Calculated properties

| Compound | Case | Theory | Remark | Result |
|---|---|---|---|---|
| amorphous HfO2 with 6.7 OH per nm², carrying the product of O-H* + Ru(cymene)(chd) → O-Ru(cymene)(chd·H)* | reaction Ru(cymene)(chd·H)* + H2 → RuH(cymene)* + chd·H2, 1.19 nm² cell | optB88-vdW//r2SCAN+rVV10 | not checked against measurements; one patch of a glass that a learned potential made | adsorbed-product state energy with respect to the isolated reactants 1.01 eV; overall reaction energy, separated reactants to separated products 1.58 eV; byproduct desorption energy, E_des 0.57 eV |
| Mo native oxide, modeled as a-MoO3 with 4.1 OH/nm² | reaction O-[C6H11]* + Ru(EtCp)2 → O-Ru(EtCp)* + [C6H11]EtCp (Ru(EtCp)2 = bis(ethylcyclopentadienyl)ruthenium) at a full inhibitor layer of 3-hexyne (bound by hexyne + H* → C6H11*; 2.7 per nm²), less one molecule per cell,, in-plane cell area 1.46 nm² | rev-vdW-DF2//r2SCAN+rVV10 | not checked against measurements; one patch of a glass that a learned potential made | transition-state energy relative to the separated reactants 2.85 eV; reaction barrier from the adsorbed state 3.58 eV; adsorbed-product state energy with respect to the isolated reactants 1.45 eV; overall reaction energy, separated reactants to separated products 0.81 eV |
| clean W(110) | tetrakis(dimethylamido)hafnium adsorbed on a full inhibitor layer of imidazole (bound by imidazole → C3H3N2* + ½ H2; 6.1 per nm²), in-plane cell area 1.48 nm² | r2SCAN+rVV10 | - | nearest-neighbour distance from the molecule's Hf to inhibitor H 3.21 Å; height of the precursor Hf atom above the topmost heavy atom of the undisturbed layer 3.8 Å; Bader charge of the adsorbate -0.01 e |
| amorphous SiO2 surface bearing 4.1 OH groups per nm² | tetrakis(dimethylamido)hafnium adsorbed on a full inhibitor layer of octylphosphonic acid (bound by OctPO3H2 + OH* → PC8H18O3* + H2O; 4.1 per nm²), less one molecule per cell,, in-plane cell area 1.45 nm² | r2SCAN+rVV10 | one patch of a glass that a learned potential made; the reference layer relaxed to a lower form; the slab has a lower form | nearest-neighbour distance from the molecule's N to inhibitor H 2.53 Å; height of the precursor Hf atom above the topmost heavy atom of the undisturbed layer 1.2 Å; Bader charge of the adsorbate 0.02 e |